Computed values

compound & space group & system & theory & surface formation energy [J m⁻²] \\
\hline
W2Mo3Si3 & Ibam & (031) surface & DFT (r2SCAN) & 2.63 \\